DFT results

When magnesium on a lattice site in Si (in its lowest form at each charge) is calculated with r2SCAN, the double acceptor level (-/2-) above E_v is 0.59 eV, the pressure derivative of the (-1/-2) level position above the valence-band maximum is -2 meV/GPa and the d(E_C − E_T)/dp, -1/-2 level is -15 meV/GPa.

When substitutional N at the O site in amorphous InGaZnO4 (at an O site originally bonded to Zn at 1.91 Å, In at 2.16 Å, In at 2.16 Å, In at 2.29 Å) is calculated with r2SCAN (remark: a learned potential made the glass; not checked against measurements, and a related check on crystals missed; one site in one model), the energy of reaction of ½N2 with the oxygen vacancy of charge 0 to give a filled site of charge -1 (Fermi level at the bottom of the conduction band, negative if energetically favourable) is 0.34 eV and the energy of reaction of ½N2 with the oxygen vacancy of charge +2 to give a filled site of charge -1 (Fermi level at the bottom of the conduction band, negative if energetically favourable) is -0.18 eV.

We ran PBEsol on Li-Si co-doped wurtzite AlN with 2.08% Li and 4.17% Si on the cation sites (stress-free, one quasi-random Al45Si2LiN48 cell, single domain) (remark: not checked against measurements) and found that its elastic stiffness constant C11 is 371 GPa, its elastic stiffness constant C12 is 133 GPa, its elastic stiffness constant C13 is 105 GPa, its elastic stiffness constant C33 is 345 GPa and its elastic stiffness constant C44 is 110 GPa.

When a vacancy of As in zinc-blende GaAs (F-43m) (net spin 0 μB at charge +3 and 1 μB at charge +2) is calculated with HISS (remark: one charge is never the lowest (negative U); such barriers missed their lab check, and real ones can be far lower), the classical hole-capture energy barrier from the crossing of the configuration-coordinate curves, initial charge +2 is 0.00 eV and the hole capture barrier from Marcus theory (initial charge state +2) is 0.00 eV.